Relaxed structures from a DFT study of Zn on Si's site near the interface of amorphous SiO2 on amorphous InGaZnO4

They can include metastable forms and reference structures, such as a clean host or a free molecule. Learned potentials proposed many of the starting structures, and made any amorphous part.

A periodic cell (Ga20In20O150Si34Zn21, charge -1, net moment 1 μB), relaxed in r2SCAN:
245
Lattice="11 0 0 0 11 0 0 0 26.3236" pbc="T T T"
O 6.887 4.545 0.009
Si 9.324 10.075 0.111
O 4.768 10.304 0.052
O 7.633 9.97 0.178
O 9.772 0.553 0.411
O 6.733 1.89 0.411
O 1.552 7.483 0.519
Zn 8.849 2.146 0.63
O 4.648 3.75 0.575
Zn 0.458 5.785 0.599
Ga 6.292 0.157 0.742
O 2.171 2.513 0.731
O 2.118 10.448 0.807
In 5.413 5.799 0.939
O 9.553 6.031 0.994
O 6.66 7.466 1.158
O 10.005 9.045 1.189
In 8.65 7.569 1.926
Ga 0.927 8.717 1.921
Zn 2.994 3.89 1.994
In 1.91 1.012 2.206
O 9.037 3.235 2.196
O 1.061 4.734 2.198
O 6.076 10.778 2.5
O 4.307 5.404 2.675
Zn 4.641 9.377 2.728
O 2.717 8.462 2.832
Ga 10.686 3.614 2.873
O 10.951 7.475 3.086
O 0.752 10.255 3.13
O 6.007 2.839 3.15
O 0.437 2.008 3.308
O 3.529 10.934 3.318
O 3.143 2.541 3.447
Zn 7.867 2.487 3.511
Zn 3.671 6.994 3.745
O 8.169 8.558 3.683
Ga 5.567 4.507 3.779
O 7.029 5.628 3.897
Zn 0.784 5.907 3.933
Zn 7.414 10.295 3.902
In 5.049 1.208 4.018
Ga 2.258 9.858 4.156
O 8.573 0.823 4.255
O 5.15 8.205 4.254
O 10.358 4.525 4.502
In 10.66 0.616 4.675
In 9.96 8.185 4.803
O 2.426 6.134 4.916
Zn 6.839 7.401 4.885
Ga 2.592 2.231 5.192
O 6.148 10.878 5.285
O 1.787 0.576 5.389
O 4.782 4.589 5.436
In 8.393 4.939 5.391
O 7.301 3.132 5.55
O 2.705 9.013 5.692
O 10.681 9.822 5.746
O 8.594 6.96 5.844
O 4.297 1.908 5.927
Zn 5.029 9.307 5.986
O 0.202 6.979 6.074
O 10.135 1.87 6.319
O 1.879 3.585 6.255
Ga 3.18 4.999 6.288
In 7.954 1.258 6.4
Zn 10.894 3.668 6.353
Ga 1.901 7.537 6.479
Ga 5.644 3.503 6.729
O 6.235 7.948 6.934
In 2.058 10.501 7.248
O 9.453 4.759 7.263
O 8.261 10.452 7.345
O 3.057 6.437 7.406
Ga 10.033 6.595 7.51
O 6.173 1.846 7.647
O 6.627 4.902 7.617
Zn 10.116 9.787 7.624
O 4.261 10.161 7.585
Ga 4.556 0.973 7.698
O 4.015 3.926 7.869
Ga 7.557 8.835 7.861
O 1.535 8.629 8.117
O 2.786 1.291 8.211
O 9.247 8.104 8.267
O 0.363 0.012 8.433
Zn 10.393 1.669 8.352
Zn 5.685 6.641 8.37
O 8.52 2.217 8.479
Ga 2.423 3.065 8.479
Ga 7.986 4.04 8.6
O 0.58 3.253 8.744
O 0.393 6.099 8.724
In 2.275 6.979 9.361
Ga 6.85 1.509 9.507
O 4.342 7.681 9.47
O 6.883 9.18 9.553
O 5.082 0.719 9.708
Ga 10.809 4.66 9.718
Zn 4.877 4.146 9.806
In 4.797 9.622 9.807
O 6.661 3.35 9.936
O 8.966 4.96 9.893
Zn 0.923 9.699 9.938
O 3.183 3.066 10.24
O 6.305 6.192 10.318
O 3.497 5.576 10.411
O 2.824 10.133 10.691
O 10.288 10.361 10.762
O 7.765 0.758 10.935
In 3.135 1.15 10.914
In 8.376 9.606 10.915
O 1.317 8.053 10.975
Ga 7.913 5.886 11.174
O 0.628 5.08 11.294
Ga 4.774 6.739 11.29
O 9.87 2.668 11.442
Zn 2.567 4.381 11.59
O 8.936 7.356 11.637
Ga 10.517 0.952 11.731
O 1.262 1.468 11.877
In 7.835 2.784 11.883
O 4.759 8.574 12.013
O 5.774 2.455 12.319
In 0.069 6.975 12.289
O 7.545 4.749 12.563
Zn 0.028 3.837 12.73
In 2.691 9.099 12.718
O 4.552 5.66 12.814
O 7.518 9.46 12.8
O 3.64 0.986 12.965
O 9.854 0.077 13.297
O 1.997 7.179 13.255
O 2.112 3.907 13.356
Si 5.101 1.528 13.498
Zn 7.868 0.252 13.572
O 10.291 5.509 13.626
Zn 8.477 7.919 13.576
Ga 5.724 9.201 13.551
O 5.927 0.136 13.741
O 10.359 8.474 13.653
In 5.779 4.295 13.79
O 1.321 10.315 13.786
In 1.881 1.809 13.946
O 8.18 2.125 13.999
Zn 2.874 5.642 13.986
Si 10.773 9.969 14.1
O 10.834 2.547 14.165
O 6.617 7.78 14.457
O 4.046 9.214 14.54
O 4.944 2.582 14.687
Si 9.431 2.545 14.967
Si 9.779 5.462 15.152
O 8.656 6.65 15.365
O 9.116 4.041 15.507
O 6.396 5.238 15.462
Si 6.994 6.683 15.612
O 3.547 5.812 15.69
O 10.303 10.108 15.657
O 2.125 1.869 15.933
O 0.042 5.686 16.134
Si 4.043 9.616 16.129
O 9.596 1.584 16.26
O 5.335 10.565 16.329
O 7.854 10.717 16.534
O 2.719 10.393 16.619
Si 9.443 0.03 16.66
O 4.362 3.728 17.142
Si 3.599 5.14 17.127
O 6.677 7.265 17.088
O 4.277 8.376 17.124
Si 2.467 0.924 17.153
Si 6.473 0.171 17.27
O 6.284 1.775 17.384
Si 0.562 5.499 17.639
O 2.075 4.943 17.715
Si 5.3 7.424 17.931
O 3.777 1.366 18.026
Si 4.936 2.494 17.962
O 1.262 0.935 18.239
O 4.477 6.06 18.171
O 9.924 10.753 18.174
O 0.51 6.987 18.298
O 10.562 4.532 18.487
O 6.431 10.565 18.776
Si 10.911 0.696 19.049
O 10.064 2.052 19.313
O 5.794 8.068 19.352
O 5.345 3.016 19.457
O 2.563 8.101 19.597
Si 1.119 7.374 19.724
Si 10.337 3.568 19.761
Si 5.865 9.594 19.922
O 4.331 9.924 20.351
O 0.267 0.017 20.468
O 3.134 4.034 20.453
O 0.133 8.387 20.513
O 1.32 6.034 20.596
O 0.659 3.515 20.683
Si 4.71 3.817 20.685
O 9.114 4.108 20.707
O 5.325 5.306 20.902
Si 3.311 8.789 20.863
Si 1.774 4.579 21.098
Si 0.596 9.711 21.338
O 6.719 9.771 21.278
O 4.031 7.603 21.723
O 2.166 9.544 21.723
O 4.935 2.977 22.053
Si 5.025 6.376 22.074
Si 8.815 3.952 22.287
O 6.473 6.966 22.439
O 7.528 3.019 22.536
O 1.92 4.707 22.699
O 10.82 9.815 22.733
Si 6.745 10.35 22.804
O 6.069 0.817 22.91
O 8.9 8.024 22.858
Si 6.098 2.416 23.014
O 10.149 3.408 23.02
O 8.527 5.394 23.036
O 8.325 10.589 23.131
Si 7.848 6.872 23.237
O 4.381 5.547 23.341
Si 9.432 9.46 23.428
Si 2.925 5.055 23.899
O 6.075 9.346 23.855
O 5.78 2.888 24.533
Si 10.572 3.428 24.589
O 2.37 6.348 24.723
O 0.748 2.345 24.825
O 2.975 3.697 24.797
O 7.576 6.914 24.846
O 9.705 9.394 25.011
O 3.006 0.926 25.123
O 2.845 9.084 25.081
O 10.91 4.922 25.177
O 9.143 3.159 25.349
Si 2.257 2.369 25.438
In 8.71 5.258 25.644
Si 2.758 7.574 25.715
In 6.189 8.451 25.66
Si 3.167 10.479 25.898
Si 5.954 3.209 26.108
O 4.31 7.276 26.199

A periodic cell (Ga20In20O150Si34Zn21, charge +2), relaxed in r2SCAN:
245
Lattice="11 0 0 0 11 0 0 0 26.3236" pbc="T T T"
O 6.902 4.536 0.022
Si 9.343 10.098 0.105
O 7.65 9.968 0.183
O 4.729 10.273 0.175
O 6.738 1.888 0.439
O 9.78 0.561 0.507
O 1.576 7.464 0.528
Zn 8.845 2.156 0.616
O 4.662 3.748 0.599
Zn 0.471 5.787 0.558
Ga 6.302 0.148 0.743
O 2.168 2.498 0.747
O 2.058 10.397 0.832
In 5.433 5.798 0.926
O 9.566 6.019 1.006
O 6.653 7.486 1.179
O 10.033 9.045 1.165
In 8.654 7.589 1.883
Ga 0.951 8.764 1.859
Zn 3.04 3.874 1.963
In 1.9 1.012 2.205
O 9.076 3.227 2.206
O 1.092 4.737 2.185
O 6.097 10.814 2.524
Zn 4.646 9.408 2.645
O 4.333 5.423 2.686
O 2.754 8.479 2.822
Ga 10.722 3.627 2.865
O 0.005 7.519 3.083
O 6.041 2.863 3.202
O 0.758 10.272 3.171
O 3.531 10.959 3.327
O 0.497 2.05 3.376
Zn 7.889 2.482 3.484
O 3.194 2.57 3.473
Zn 3.718 7.017 3.713
O 8.19 8.565 3.678
Ga 5.576 4.534 3.792
Zn 0.849 5.933 3.825
O 7.038 5.654 3.927
Zn 7.434 10.307 3.881
In 5.052 1.229 4.018
Ga 2.289 9.84 4.13
O 8.586 0.844 4.283
O 5.169 8.264 4.259
O 10.395 4.561 4.501
In 10.682 0.628 4.679
In 9.987 8.198 4.777
O 2.438 6.187 4.915
Zn 6.857 7.434 4.856
Ga 2.597 2.261 5.191
O 6.197 10.923 5.313
O 1.787 0.619 5.449
In 8.434 4.957 5.358
O 4.8 4.622 5.465
O 7.322 3.17 5.616
O 2.701 9.056 5.712
O 10.591 9.859 5.776
O 8.611 6.979 5.87
O 4.3 1.923 5.972
Zn 5.048 9.351 5.967
O 0.194 7.031 6.116
O 10.138 1.898 6.341
O 1.899 3.607 6.293
Zn 10.91 3.704 6.303
Ga 3.187 5.021 6.282
In 7.93 1.25 6.386
Ga 1.92 7.533 6.393
Ga 5.674 3.521 6.729
O 6.238 7.98 6.94
O 9.451 4.774 7.286
In 2.085 10.548 7.255
O 3.03 6.462 7.404
Ga 9.99 6.639 7.506
O 8.214 10.543 7.527
Zn 10.082 9.839 7.637
O 4.282 10.194 7.595
Ga 4.582 1.012 7.717
O 6.198 1.882 7.694
O 6.6 4.898 7.721
O 4.034 3.962 7.908
Ga 7.54 8.868 7.886
O 1.524 8.704 8.147
Zn 10.425 1.719 8.32
Zn 5.674 6.643 8.322
O 9.228 8.15 8.31
O 2.828 1.32 8.361
O 0.373 0.052 8.46
O 8.562 2.227 8.54
Ga 2.455 3.128 8.527
Ga 8.032 4.046 8.602
O 0.616 3.273 8.807
O 0.332 6.153 8.774
In 2.204 7.04 9.307
Ga 6.926 1.484 9.524
O 4.329 7.667 9.451
O 6.847 9.107 9.601
Zn 4.982 4.168 9.743
Ga 10.816 4.681 9.737
O 5.148 0.709 9.753
In 4.783 9.63 9.784
Zn 0.9 9.695 9.892
O 6.724 3.311 10.011
O 8.966 4.95 9.955
O 3.259 3.148 10.323
O 3.405 5.656 10.347
O 6.223 6.102 10.328
O 2.824 10.123 10.681
O 10.267 10.342 10.718
In 3.107 1.162 10.824
In 8.389 9.499 10.907
O 7.821 0.763 11.033
O 1.266 8.099 10.976
Ga 7.861 5.887 11.176
Ga 4.723 6.757 11.25
O 0.679 5.052 11.328
O 9.873 2.707 11.487
O 8.893 7.356 11.633
Ga 10.469 0.943 11.672
Zn 2.745 4.493 11.677
O 1.224 1.447 11.816
In 7.828 2.869 11.91
O 4.727 8.51 12.028
In 0.054 6.969 12.289
O 5.764 2.491 12.402
O 7.447 4.812 12.61
Zn 0.071 3.797 12.713
O 4.332 5.487 12.679
In 2.655 9.073 12.708
O 7.492 9.443 12.806
O 3.617 0.961 12.897
O 9.83 0.079 13.249
O 2.04 3.873 13.328
O 1.933 7.182 13.297
Zn 7.839 0.269 13.432
Si 5.049 1.481 13.484
O 10.278 5.47 13.595
Zn 8.449 7.901 13.593
O 10.322 8.481 13.611
Ga 5.69 9.172 13.561
O 5.906 0.118 13.72
In 5.667 4.323 13.814
O 1.285 10.336 13.764
In 1.821 1.643 13.895
O 8.167 2.108 13.967
Zn 2.647 5.644 14.09
Si 10.733 9.968 14.078
O 10.832 2.539 14.156
O 6.564 7.697 14.394
O 4.019 9.217 14.524
O 4.854 2.561 14.663
Si 9.403 2.526 14.956
Si 9.768 5.44 15.132
O 8.631 6.627 15.318
O 9.085 4.024 15.472
O 6.383 5.203 15.473
O 3.702 5.637 15.587
Si 6.976 6.666 15.604
O 10.274 10.098 15.625
O 2.263 1.862 15.847
O 0.031 5.665 16.104
Si 4.026 9.596 16.132
O 9.588 1.556 16.223
O 5.333 10.522 16.323
O 7.844 10.682 16.539
O 2.703 10.386 16.602
Si 9.425 0.004 16.66
Si 2.486 0.922 17.129
O 4.409 3.667 17.145
Si 3.653 5.076 17.098
O 6.655 7.275 17.053
O 4.238 8.324 17.086
Si 6.467 0.124 17.288
O 6.281 1.73 17.389
O 2.098 4.933 17.576
Si 0.574 5.478 17.618
Si 5.283 7.415 17.926
O 3.772 1.339 18.035
Si 4.957 2.448 18.012
O 1.204 1.03 18.096
O 4.497 6.024 18.124
O 9.939 10.741 18.155
O 0.544 6.959 18.272
O 10.608 4.487 18.466
O 6.413 10.531 18.788
Si 10.925 0.708 19.013
O 10.055 2.037 19.314
O 5.776 8.05 19.336
O 5.351 2.988 19.49
O 2.573 8.048 19.612
Si 1.112 7.349 19.723
Si 10.353 3.551 19.768
Si 5.844 9.568 19.945
O 0.402 0.005 20.372
O 3.142 4.059 20.415
O 4.307 9.893 20.353
O 0.125 8.384 20.476
O 1.272 5.999 20.588
O 0.681 3.474 20.679
Si 4.708 3.821 20.704
O 9.135 4.113 20.704
O 5.343 5.302 20.913
Si 3.304 8.749 20.886
Si 1.777 4.561 21.096
Si 0.604 9.705 21.3
O 6.693 9.74 21.3
O 4.044 7.58 21.745
O 2.15 9.486 21.746
O 4.904 2.992 22.078
Si 5.045 6.361 22.099
Si 8.817 3.954 22.283
O 7.511 3.044 22.527
O 6.488 6.967 22.467
O 10.769 9.89 22.647
O 1.95 4.682 22.694
Si 6.708 10.356 22.816
O 6.045 0.828 22.882
O 8.915 8.042 22.883
Si 6.089 2.424 23.013
O 10.146 3.389 23.015
O 8.553 5.399 23.048
Si 7.873 6.876 23.247
O 8.281 10.597 23.156
O 4.405 5.528 23.366
Si 9.428 9.5 23.411
Si 2.946 5.024 23.904
O 6.016 9.385 23.889
O 5.788 2.872 24.548
Si 10.576 3.406 24.58
O 2.378 6.309 24.738
O 0.746 2.323 24.838
O 2.983 3.666 24.809
O 7.602 6.92 24.862
O 9.755 9.481 24.991
O 2.852 9.062 25.1
O 3 0.891 25.176
O 10.909 4.903 25.174
O 9.144 3.146 25.345
Si 2.255 2.345 25.446
In 8.724 5.251 25.634
In 6.199 8.434 25.648
Si 2.774 7.543 25.711
Si 3.147 10.442 25.936
Si 5.963 3.202 26.114
O 4.328 7.259 26.194

A periodic cell (Ga20In20O150Si34Zn21, charge +1, net moment 1 μB), relaxed in r2SCAN:
245
Lattice="11 0 0 0 11 0 0 0 26.3236" pbc="T T T"
O 6.883 4.549 0.011
Si 9.351 10.107 0.087
O 7.654 9.98 0.16
O 4.735 10.294 0.174
O 9.785 0.571 0.467
O 6.743 1.899 0.46
O 1.578 7.478 0.533
O 4.657 3.756 0.636
Zn 0.48 5.795 0.564
Ga 6.313 0.157 0.75
Zn 8.848 2.157 0.65
O 2.165 2.506 0.756
O 2.061 10.415 0.831
In 5.442 5.812 0.953
O 9.58 6.028 1.018
O 10.043 9.054 1.144
O 6.689 7.482 1.177
In 8.693 7.598 1.915
Ga 0.953 8.781 1.867
Zn 3.035 3.893 1.983
In 1.911 1.026 2.216
O 9.078 3.244 2.22
O 1.103 4.752 2.182
O 6.116 10.812 2.522
O 4.347 5.434 2.701
Zn 4.659 9.42 2.651
O 2.75 8.497 2.814
Ga 10.728 3.641 2.866
O 10.987 7.542 3.084
O 6.056 2.865 3.193
O 0.766 10.289 3.169
O 3.547 10.975 3.309
O 0.506 2.064 3.376
Zn 7.91 2.497 3.523
O 3.208 2.584 3.475
Zn 3.724 7.038 3.708
O 8.207 8.577 3.689
Ga 5.601 4.534 3.791
Zn 0.841 5.959 3.833
O 7.06 5.658 3.914
Zn 7.443 10.315 3.897
In 5.072 1.236 4.022
Ga 2.303 9.864 4.127
O 5.18 8.269 4.231
O 8.609 0.837 4.284
O 10.404 4.592 4.484
In 10.701 0.635 4.689
Zn 6.866 7.436 4.846
In 9.998 8.217 4.81
O 2.45 6.194 4.889
Ga 2.617 2.272 5.193
O 6.192 10.926 5.311
O 1.821 0.624 5.431
In 8.442 4.976 5.374
O 4.834 4.624 5.465
O 7.351 3.172 5.593
O 2.738 9.067 5.692
O 10.646 9.864 5.802
O 8.625 6.995 5.88
O 4.318 1.941 5.97
Zn 5.06 9.349 5.95
O 0.229 7.014 6.103
Ga 3.209 5.037 6.236
O 10.175 1.936 6.303
O 1.933 3.628 6.287
Zn 10.945 3.728 6.262
In 7.986 1.262 6.39
Ga 1.937 7.569 6.402
Ga 5.709 3.54 6.745
O 6.238 7.971 6.919
In 2.101 10.552 7.245
O 9.502 4.771 7.27
O 3.099 6.476 7.353
Ga 10.043 6.624 7.512
O 8.241 10.515 7.487
O 4.29 10.207 7.582
Ga 4.619 1.021 7.688
O 6.235 1.887 7.674
O 6.685 4.913 7.678
Zn 10.124 9.852 7.691
Ga 7.589 8.828 7.825
O 4.099 3.996 7.939
O 1.567 8.677 8.127
Zn 10.501 1.76 8.282
Zn 5.701 6.626 8.309
O 9.267 8.129 8.3
O 0.43 0.089 8.42
O 2.883 1.355 8.372
O 8.605 2.206 8.503
Ga 2.525 3.172 8.56
Ga 8.091 4.03 8.579
O 0.688 3.288 8.834
O 0.374 6.138 8.784
In 2.27 6.998 9.238
Ga 6.978 1.473 9.502
O 4.348 7.66 9.455
O 6.877 9.039 9.544
O 5.203 0.698 9.73
In 4.847 9.621 9.711
Zn 5.019 4.171 9.831
Ga 10.886 4.671 9.782
O 9.022 4.944 9.934
Zn 1.004 9.796 9.91
O 6.785 3.309 9.981
O 6.205 6.067 10.316
O 3.288 3.182 10.371
O 3.386 5.663 10.402
O 2.892 10.102 10.613
O 10.245 10.21 10.621
In 3.142 1.179 10.729
O 1.214 7.941 10.924
In 8.375 9.438 10.882
O 7.89 0.721 10.995
Ga 7.854 5.833 11.122
Ga 4.707 6.811 11.252
O 9.933 2.645 11.445
O 0.714 5.059 11.392
Ga 10.389 0.846 11.514
O 8.87 7.294 11.646
O 1.215 1.097 11.677
Zn 2.786 4.551 11.835
In 7.885 2.801 11.868
O 4.858 8.589 12.011
O 2.016 7.691 12.183
O 5.78 2.435 12.337
In 10.928 6.847 12.273
O 7.541 4.752 12.567
O 4.396 5.502 12.627
In 2.936 9.535 12.729
Zn 0.078 3.746 12.761
O 7.565 9.416 12.816
O 3.626 0.792 12.857
O 9.887 0.005 13.18
O 2.122 3.5 13.262
Zn 7.873 0.267 13.361
Si 5.046 1.467 13.433
Zn 8.472 7.861 13.628
O 10.401 8.38 13.616
Ga 5.799 9.176 13.566
O 5.931 0.133 13.739
In 5.754 4.308 13.674
O 10.331 5.422 13.683
In 1.633 1.432 13.761
O 1.294 10.28 13.901
O 8.164 2.086 13.953
Si 10.713 9.902 14.064
O 10.814 2.461 14.206
O 6.593 7.706 14.435
O 4.077 9.232 14.528
O 4.74 2.592 14.57
Si 9.385 2.473 14.968
Zn 3.053 3.63 15.015
Si 9.76 5.385 15.197
O 8.611 6.566 15.347
O 6.303 5.179 15.395
O 9.072 3.967 15.504
O 3.299 5.391 15.645
Si 6.943 6.603 15.598
O 10.144 10.022 15.579
O 2.284 1.895 15.728
Si 4.024 9.639 16.124
O 9.518 1.497 16.243
O 10.986 5.61 16.207
O 5.296 10.593 16.349
O 2.677 10.435 16.529
O 7.793 10.643 16.648
Si 9.377 10.948 16.665
Si 2.461 0.971 17.057
O 6.611 7.195 17.06
O 4.229 8.37 17.076
Si 3.501 5.105 17.206
Si 6.423 0.164 17.337
O 4.316 3.699 17.251
O 6.241 1.774 17.422
Si 0.481 5.449 17.728
O 2.003 4.909 17.855
Si 5.25 7.43 17.915
O 1.151 1.092 17.981
O 3.72 1.351 18.011
Si 4.906 2.458 18.062
O 4.39 6.09 18.139
O 9.977 10.679 18.133
O 0.409 6.943 18.355
O 10.485 4.454 18.533
O 6.31 10.598 18.844
Si 10.947 0.68 18.965
O 10.047 1.968 19.35
O 5.75 8.079 19.317
O 5.29 2.945 19.556
O 2.484 8.027 19.648
Si 10.297 3.488 19.816
Si 1.019 7.335 19.785
Si 5.771 9.579 19.964
O 0.515 10.969 20.29
O 4.227 9.868 20.371
O 3.103 4.078 20.474
O 0.047 8.384 20.535
O 0.639 3.459 20.712
O 9.063 4.016 20.741
O 1.19 5.997 20.666
Si 4.663 3.81 20.757
O 5.334 5.279 20.931
Si 3.242 8.715 20.914
Si 1.722 4.556 21.141
Si 0.578 9.717 21.301
O 6.619 9.737 21.32
O 4.02 7.551 21.74
O 2.098 9.433 21.806
O 4.854 2.989 22.133
Si 5.033 6.348 22.11
Si 8.773 3.923 22.327
O 6.473 6.963 22.474
O 7.462 3.028 22.602
O 10.687 9.996 22.596
O 1.909 4.671 22.738
Si 6.641 10.342 22.84
O 5.975 0.813 22.912
O 8.9 8.054 22.866
O 10.113 3.372 23.044
O 8.537 5.398 23.03
Si 6.034 2.408 23.065
Si 7.869 6.877 23.242
O 8.211 10.591 23.18
O 4.386 5.519 23.372
Si 9.39 9.522 23.397
Si 2.927 5.029 23.927
O 5.957 9.357 23.901
O 5.731 2.844 24.595
Si 10.565 3.416 24.605
O 2.38 6.328 24.747
O 0.741 2.335 24.848
O 2.978 3.678 24.836
O 7.613 6.926 24.857
O 9.755 9.488 24.965
O 2.861 9.073 25.108
O 2.996 0.903 25.173
O 10.909 4.917 25.174
O 9.139 3.166 25.379
Si 2.248 2.351 25.46
In 8.72 5.262 25.666
Si 2.78 7.557 25.727
In 6.211 8.436 25.669
Si 3.152 10.456 25.941
Si 5.949 3.205 26.149
O 4.332 7.267 26.213

A periodic cell (Ga20In20O150Si34Zn21), relaxed in r2SCAN:
245
Lattice="11 0 0 0 11 0 0 0 26.3236" pbc="T T T"
Si 9.304 10.064 0.132
O 4.748 10.287 0.066
O 7.616 9.963 0.223
O 9.774 0.541 0.4
O 6.726 1.878 0.392
O 1.551 7.483 0.507
Zn 8.842 2.131 0.588
O 4.647 3.736 0.56
Zn 0.456 5.79 0.572
Ga 6.268 0.153 0.74
O 2.17 2.5 0.723
O 2.094 10.426 0.795
In 5.406 5.785 0.901
O 9.55 6.021 0.987
O 6.637 7.457 1.157
O 9.994 9.049 1.218
In 8.625 7.557 1.897
Ga 0.925 8.728 1.887
Zn 3.003 3.882 1.966
In 1.899 1.003 2.184
O 9.051 3.223 2.159
O 1.067 4.725 2.167
O 6.051 10.789 2.505
O 4.313 5.406 2.655
Zn 4.624 9.381 2.709
Ga 10.697 3.604 2.835
O 2.735 8.468 2.813
O 6.012 2.838 3.139
O 10.977 7.474 3.063
O 0.743 10.255 3.121
O 0.458 2.015 3.319
O 3.513 10.948 3.317
O 3.147 2.554 3.438
Zn 7.867 2.479 3.454
Ga 5.579 4.513 3.748
Zn 3.685 6.997 3.718
O 8.154 8.552 3.66
O 7.037 5.637 3.864
Zn 0.798 5.898 3.872
Zn 7.412 10.296 3.866
In 5.039 1.216 4.008
Ga 2.249 9.855 4.132
O 8.565 0.831 4.22
O 5.151 8.222 4.272
O 10.377 4.512 4.474
In 10.645 0.621 4.659
In 9.957 8.178 4.752
O 2.425 6.123 4.878
Zn 6.845 7.404 4.866
Ga 2.557 2.222 5.159
In 8.425 4.935 5.322
O 6.181 10.911 5.289
O 1.749 0.578 5.401
O 4.799 4.595 5.412
O 7.299 3.165 5.549
O 2.663 9.02 5.672
O 10.594 9.83 5.72
O 8.595 6.949 5.817
O 4.254 1.895 5.91
O 0.192 6.971 6.031
Zn 5.059 9.313 5.982
Ga 3.188 4.997 6.237
In 7.913 1.244 6.349
O 10.087 1.869 6.31
O 1.872 3.576 6.271
Zn 10.869 3.655 6.327
Ga 1.887 7.529 6.416
Ga 5.663 3.54 6.712
O 6.258 7.974 6.973
O 9.432 4.762 7.245
In 2.049 10.489 7.242
O 3.106 6.467 7.325
Ga 10.013 6.602 7.455
O 4.246 10.164 7.544
O 8.219 10.518 7.459
Ga 4.55 0.977 7.64
O 6.16 1.893 7.602
Zn 10.08 9.803 7.588
O 6.583 4.913 7.695
O 4.001 3.946 7.839
Ga 7.563 8.861 7.919
O 1.508 8.61 8.098
O 2.773 1.291 8.239
O 9.254 8.106 8.249
Zn 10.348 1.667 8.342
O 0.329 0.019 8.406
Ga 2.393 3.087 8.391
Zn 5.698 6.667 8.386
O 8.49 2.241 8.509
Ga 7.975 4.048 8.6
O 0.554 3.244 8.734
O 0.408 6.106 8.669
In 2.334 6.955 9.236
Ga 6.832 1.54 9.451
O 4.348 7.712 9.478
O 5.081 0.728 9.601
O 6.911 9.15 9.634
Zn 4.859 4.183 9.746
Ga 10.813 4.685 9.658
In 4.829 9.652 9.824
O 8.97 4.968 9.874
Zn 0.884 9.717 9.878
O 6.615 3.333 10.022
O 3.121 3.103 10.196
O 3.488 5.6 10.4
O 6.254 6.178 10.377
O 2.735 10.084 10.523
In 3.057 1.138 10.689
O 7.642 0.769 10.937
O 1.233 7.869 10.893
O 10.33 10.342 10.867
In 8.355 9.724 10.999
Ga 7.9 5.878 11.127
O 0.56 5.071 11.29
Ga 4.707 6.814 11.299
O 9.937 2.533 11.502
Zn 2.51 4.409 11.539
O 8.892 7.337 11.688
Ga 10.665 0.881 11.908
In 7.883 2.646 11.937
O 4.867 8.626 12.012
O 1.442 1.318 12.09
O 2.044 7.693 12.166
In 10.913 6.893 12.267
O 4.108 0.415 12.357
O 7.683 4.676 12.497
Zn 0.002 3.788 12.723
In 2.926 9.602 12.726
O 5.809 2.509 12.784
O 4.481 5.695 12.839
O 7.623 9.489 12.934
O 2.078 3.899 13.307
O 9.933 0.005 13.43
Si 4.985 1.246 13.468
In 5.924 4.436 13.595
Zn 8.532 7.91 13.649
Ga 5.805 9.171 13.595
O 10.354 5.467 13.688
O 10.475 8.39 13.711
Zn 7.956 0.195 13.92
O 6.019 0.089 13.966
O 1.398 10.293 13.982
O 8.258 2.098 14.068
In 1.925 1.863 14.204
O 10.88 2.537 14.196
Zn 3.031 5.231 14.181
Si 10.857 9.892 14.219
O 6.621 7.654 14.404
O 3.981 1.859 14.537
O 4.093 9.216 14.567
Si 9.508 2.517 15.038
Si 9.824 5.433 15.214
O 6.402 5.125 15.401
O 8.654 6.587 15.379
O 9.183 4.008 15.585
Si 6.984 6.588 15.595
O 3.464 5.924 15.772
O 10.303 9.986 15.755
O 1.711 1.833 16.231
O 0.084 5.711 16.173
Si 4.045 9.6 16.173
O 9.676 1.524 16.299
O 5.375 10.46 16.441
O 7.878 10.743 16.525
O 2.743 10.419 16.628
Si 9.484 10.984 16.729
O 4.344 3.732 17.015
O 6.628 7.178 17.047
O 4.223 8.317 17.126
Si 3.583 5.158 17.162
Si 6.496 0.18 17.3
Si 2.385 0.878 17.298
O 6.235 1.782 17.304
Si 0.581 5.506 17.69
O 2.081 4.916 17.783
Si 4.904 2.523 17.911
Si 5.281 7.404 17.932
O 3.745 1.411 18.033
O 4.487 6.028 18.218
O 0.535 6.996 18.333
O 9.913 10.716 18.251
O 1.353 0.659 18.536
O 10.548 4.544 18.495
O 6.516 10.64 18.829
Si 10.891 0.628 19.179
O 10.111 2.043 19.284
O 5.839 8.108 19.294
O 5.345 3.097 19.373
O 2.591 8.122 19.607
Si 10.346 3.558 19.757
Si 1.155 7.384 19.756
Si 5.911 9.615 19.919
O 4.373 9.946 20.327
O 3.143 4.003 20.461
O 1.372 6.034 20.608
O 0.172 8.383 20.56
O 0.06 0.005 20.656
O 0.667 3.517 20.673
Si 4.727 3.832 20.656
O 9.114 4.083 20.698
O 5.308 5.332 20.89
Si 3.336 8.836 20.86
Si 1.788 4.566 21.101
O 6.753 9.738 21.285
Si 0.595 9.697 21.422
O 4.049 7.647 21.729
O 2.195 9.624 21.697
O 4.995 2.959 21.992
Si 5.013 6.392 22.072
Si 8.832 3.939 22.281
O 6.468 6.958 22.446
O 7.564 2.99 22.542
O 1.911 4.679 22.704
Si 6.799 10.339 22.801
O 6.112 0.8 22.898
O 8.902 7.993 22.861
O 10.904 9.686 22.865
Si 6.126 2.4 22.991
O 10.177 3.411 23.003
O 8.523 5.375 23.033
O 8.388 10.566 23.109
Si 7.842 6.85 23.239
O 4.365 5.549 23.326
Si 9.451 9.408 23.461
Si 2.918 5.043 23.895
O 6.127 9.352 23.867
O 5.774 2.877 24.506
Si 10.582 3.42 24.574
O 2.357 6.333 24.72
O 0.75 2.333 24.819
O 2.979 3.687 24.796
O 7.567 6.89 24.848
O 3.004 0.912 25.122
O 2.841 9.075 25.064
O 9.642 9.33 25.053
O 10.911 4.911 25.172
O 9.144 3.147 25.319
Si 2.258 2.357 25.428
In 8.712 5.241 25.631
Si 2.754 7.565 25.698
In 6.193 8.441 25.656
Si 3.154 10.463 25.89
Si 5.949 3.195 26.08
O 4.307 7.267 26.176
O 6.886 4.527 26.315
